Crystal; Space group; System; Method; Result
BaPt2Zn2; I4/mmm; La substituting for Ba, 1 in 5; DFT-r2SCAN; "cell parameter a 4.292 angstrom; lattice parameter c 11.17 angstrom; ⟨dNN⟩ (dopant site, 16-fold coordination) 3.403 angstrom; change in cell volume per atom -1.488 %"
tetragonal intermetallic CoNi2Cu2Al5; P4mm, tetragonal; -; PET-OMat-S (machine-learned potential); bulk modulus 142 GPa
monoclinic B3NPAs; Cm, monoclinic; neutral boron on the arsenic site (B_As), 24 atoms per supercell, pure elements as reference; DFT-PBEsol; formation energy 0.21 eV
monoclinic cobalt(III) chloride (CoCl3); C2/m, monoclinic; -; HLE17; calculated minimum direct band gap 1.650 eV